Calculated properties

* gas-phase dissociative ionization e⁻ + Se(tBu)Cl → SeCl + tBu⁺ + 2 e⁻: CCSD(T)//ωB97X-D3(BJ) (remark: not checked against measurements) 0 K thermochemical threshold energy 9.42 eV
* H interstitial in amorphous Ga-Zn-O (Ga:Zn = 1:2), mean over 16 sites with 2 Zn around the site, Fermi level at the conduction band minimum, against ½H2: HSE06 (remark: a learned potential made the glass; not checked against measurements) formation energy in charge state -1 (hydride configurations only for charge -1) 0.53 eV
* BN (F4̄3m), interstitial O (Oᵢ) diffusion, path: the lowest for long-range travel, charge 0: HSE06 (remark: not checked against measurements) diffusion barrier 2.58 eV, migration volume (positive if pressure raises the barrier) 1.2 Å3, minimum ∂Em/∂ε_biax over orientations, (001) plane, tensile strain positive -89 meV/%, dE_m/dε for in-plane biaxial strain, (001) plane (ε > 0 in tension, max. over orientations) 32 meV/%, lower limit over orientations of the slope of hopping barrier versus tensile strain, uniaxial loading along [110] -166 meV/%, maximum strain derivative of the migration barrier over orientations, uniaxial stress along [110] (tensile strain positive) 198 meV/%
* HfO₂ glass, one Ne atom, at one cell's lowest site, centred 2.29 Å from the nearest atom of the undisturbed glass, closest contact Ne to O 2.43 Å, at rest: r²SCAN+rVV10 (remark: a learned potential made the glass) highest harmonic normal-mode frequency of the gas species with the glass network fixed 270 cm-1, 2nd highest harmonic frequency of the guest (host atoms fixed) 140 cm-1, 3rd highest harmonic normal-mode frequency of the gas species with the glass network fixed 90 cm-1
* reaction Mo(C6H6)(CO)3* + O* → Mo(CO)3* + cyclo[CH(O)CHCHCHCHCH]* on Mo(110): harmonic transition-state theory on rev-vdW-DF2 (remark: this method missed its lab check on barriers; only an estimate, as no saddle converged) log10 of the forward rate constant in s⁻¹ at 200 °C, per site at unit coverages -22.1, log10 of the forward rate constant in s⁻¹ at 300 °C, per site at unit coverages -15.9, log10 of the forward rate constant in s⁻¹ at 400 °C, per site at unit coverages -11.6, base-10 logarithm of the per-site reverse rate constant in s⁻¹ at 300 °C and unit coverages -6.7
* zincblende AlN with 4.17% La cation substitution, stress-free, one quasi-random Al46La2N48 cell: r²SCAN+rVV10 Bader charge of Al (average) 2.49 e, Bader charge of La (average) 1.78 e, Bader charge of N (average) -2.46 e
* polar o-ZrO₂ with 6.25% of the cations replaced by Gd and 1.56% of the O sites left vacant as compensation, (111) film at +1% biaxial strain, one quasi-random Zr30Gd2O63 cell, single domain, axis 1 the long one and 3 along the polarization as counted from fluorite: r²SCAN+rVV10 frozen-ion piezoelectric constant e33 0.60 C/m², e33 − e33^(0), with e33^(0) the clamped-ion term -1.46 C/m², clamped-ion C33 411 GPa
* O-loss channel forming VO⁻ in DEA to gaseous VO₂: CCSD(T)//ωB97X-D3(BJ) (remark: not checked against measurements; some of this molecule's thresholds have a large triples correction; spin-contaminated) 0 K thermochemical threshold energy 4.53 eV
* SiH₃(ads) on Cl-precovered Rh(111) with an Cl areal density of 6.0 × 10^14 cm⁻², 1.01 nm² cell: rev-vdW-DF2 (remark: a bond is so stretched that an adsorbate may be little more than its pieces; an adsorbed state may be short-lived) minimum adsorbate–surface Si–Rh distance 2.28 Å, minimum adsorbate–surface H–Rh distance 1.61 Å, intramolecular Si–H bond length of the adsorbed species 1.49 Å
* C (Fd-3m), Al on C's site, net spin 2 μB at charge +1 and 1 μB at charge 0: r2SCAN (remark: the carrier changes its orbital on the way; less sure for a partly filled level; one charge would lose its carrier to a band; such barriers missed their lab check, and real ones can be far lower) Eb (Marcus), hole capture, q = 0 0.08 eV
* the gas-phase dissociative ionization e⁻ + GaMe2(CH2tBu) → GaMe2⁺ + CH2tBu + 2 e⁻: B2GP-PLYP-D3(BJ)//ωB97X-D3(BJ) (remark: not checked against measurements) 0 K thermochemical threshold energy 8.98 eV
* CH₃N(CH₂)CH₃(ads) → CH₃N(CH)CH₃(ads) + H(ads) on NiAl(110) with mixed Al/Ni termination: harmonic transition-state theory on optB88-vdW//rev-vdW-DF2 (remark: the same calculation in rev-vdW-DF2 missed its lab check on barriers) log₁₀ of the forward rate constant kf (s⁻¹) at 200 °C 6.3, log₁₀ of the forward rate constant kf (s⁻¹) at 300 °C 7.5, log₁₀ of the forward rate constant kf (s⁻¹) at 400 °C 8.3, base-10 logarithm of the per-site reverse rate constant in s⁻¹ at 300 °C and unit coverages 8.6
* bare W(110), reaction Hf(NMe2)4 → C8H23HfN4* + H* (by C-H scission; Hf(NMe2)4 = tetrakis(dimethylamido)hafnium) at a full inhibitor layer of butanethiol (bound by BuSH → C4H9* + S* + ½ H2; 2.7 per nm²), less one molecule per cell,, 1.48 nm² cell: r²SCAN+rVV10 (remark: an unconfirmed saddle) length of the reacting C–H bond in the transition-state structure 1.55 Å, length of the reacting H–W bond in the transition-state structure 1.82 Å, length of the reacting C–W bond in the transition-state structure 2.55 Å
* c-Si, B(Si)–V(Si) center, charge -1, spin 1, about C3v symmetry, nucleus: Si with 4 Si at 2.36 to 2.37 Å, 3.99 Å from the atom with the most spin, mean of 6 alike: HSE06 ∫(ρ↑ − ρ↓) dV over the atom's Voronoi cell 0.032 electrons, atomic s spin population ρs (PAW sphere) 0.003 electrons, l = 1 component of the spin population in the atom's PAW sphere 0.011 electrons, d-projected spin magnetization within the atom's PAW sphere 0.001 electrons
* gas-phase reaction CH3C(O)CHCCH2 → CH2CCHCO + CH3: CCSD(T)//PBE0-D3(BJ) (remark: not checked against measurements) enthalpy change for the reaction at 298 K 356.8 kJ/mol
* In-Ga-Zn oxide (amorphous, 1:2:1 metal atomic ratio), O atom (neighbours Ga at 1.89 Å (which has 4 O), In at 2.22 Å (5 O), In at 2.23 Å (5 O), In at 2.44 Å (6 O); 1.75 Å from the defect) at an O vacancy (charge +2; the missing O was bonded to 2 In and 1 Ga; nearest metals Ga at 2.0 Å, In at 2.0 Å, In at 2.9 Å, In at 3.4 Å and Ga at 3.5 Å): HSE06 on r²SCAN geometries (remark: such values missed their lab check; a learned potential made the glass; includes a lasting rearrangement of the glass) electric quadrupole coupling constant C_Q of the O-17 nucleus 3.08 MHz, asymmetry ηQ of the quadrupole coupling tensor 0.56
* reaction [Ca(H₂O)₉]²⁺ + C₂H₄NO₂⁻ ⇌ [Ca(C₂H₄NO₂)(H₂O)₅]⁺ + 4 H₂O in aqueous solution, ligand, in any protonation state: glycinate: r²SCAN-D4/SMD//B3LYP-D4 with no outer waters (remark: the same calculation in ωB97M-V/SMD missed its lab check; the method's mean absolute error on like measurements is 8.8 log units) log10 of the complex formation constant at 25 °C 9.0
* In-Ga-Zn oxide (amorphous, 5:1:3 metal atomic ratio), O atom (bonded to 3 In and 1 Zn; 3.34 Å from the defect) at an O vacancy (charge +2; the missing O was bonded to 3 In and 1 Zn; nearest metals In at 2.3 Å, In at 2.7 Å, Zn at 2.7 Å, In at 2.8 Å and In at 3.4 Å): LAK on r²SCAN geometries (remark: such values missed their lab check; a learned potential made the glass; includes a lasting rearrangement of the glass) electric quadrupole coupling constant C_Q of the O-17 nucleus -2.71 MHz
* CaF₂ (Fm3̄m), slip by 1/2[11̄0] on the (110) plane, between atomic planes 1.92 Å apart: r2SCAN (remark: not checked against measurements) unstable stacking fault energy γ_usf with in-plane relaxation also allowed 1433 mJ/m², normalised shear displacement at the peak of the γ-line, relaxed laterally and along the normal 0.5
* non-crystalline Al₂O₃ carrying 7.2 fluorine atoms per nm² of surface, Mo atom (in F6Mo; bonded to 6 F, and to O of the surface) of reacted MoF6 (turned into F6MoO (with O from the slab, on Al)), coverage 0.90 per nm²: PBEsol ΔSCF on r²SCAN+rVV10 geometries (remark: its lab check passed, but had no case like this; one small patch, and a learned potential made the glass; the surface is metastable, as it has a lower form; its calibration, in a metal, may not carry over; other products may be lower; less sure, as electrons probably drifted into a level that the hole pulls down; functionals disagree widely; less sure for a transition metal in a compound) Mo 3d5/2 core-electron binding energy (CEBE) from the adsorbate-free substrate's vacuum level on a scale anchored to one measured line 241.08 eV
* amorphous In-Zn mixed oxide with a molar In-to-Zn ratio of 5:1, O atom (bonded to 3 In and 1 Zn; to 3 In without the defect; 2.42 Å from the defect) at an O vacancy (charge +2; the missing O was bonded to 2 In and 1 Zn; nearest metals In at 1.9 Å, Zn at 2.0 Å, In at 2.2 Å, In at 3.0 Å and In at 3.2 Å): r2SCAN (remark: not checked against measurements; a learned potential made the glass; the structure isn't a minimum in HSE06; without the cell's charged background, about 0.2 eV higher per unit of positive charge; with the core hole its sign may differ) O 1s XPS binding energy shift (initial-state approximation) referenced to the mean of all O sites in the defect-free film 0.35 eV, initial-state O 1s core-level binding energy shift relative to the same atom in the defect-free structure 0.38 eV
* gaseous Hf(OMe)3, name: trimethoxohafnium: ωB97M-V//ωB97X-D3(BJ) change in cation energy upon geometry optimization from the neutral structure -0.29 eV, energy of the optimised anion relative to the vertically formed anion 0.00 eV
* cubic InP (F4̄3m), Ta(In), neutral, 2 unpaired electrons, 1e20 defects/cm³: PBEsol (partly with r²SCAN force constants) + T-matrix and Boltzmann transport (remark: the same calculation in r2SCAN missed its lab check; leaves out scattering by the defect's spin or reorientation; from a small supercell, whose images affect the defect strongly) kL (T = 300 K, boundary scattering length 20 nm) 3.95 W/m-K, kL (T = 300 K, boundary scattering length 100 nm) 9.10 W/m-K, kL (T = 300 K, boundary scattering length 1000 nm) 18.7 W/m-K
* HfGa (Pbcm), r2SCAN structure, axes c < b < a: r²SCAN+SOC ballistic conductance per unit area across the (001) plane 0.338 ×10¹⁵ S/m², ballistic conductance per unit area across the (100) plane 0.108 ×10¹⁵ S/m², ballistic conductance per unit area across the (010) plane 0.243 ×10¹⁵ S/m², ballistic conductance per unit area across the (110) plane 0.202 ×10¹⁵ S/m², ballistic conductance per unit area across the (101) plane 0.305 ×10¹⁵ S/m², ballistic conductance per unit area across the (011) plane 0.316 ×10¹⁵ S/m²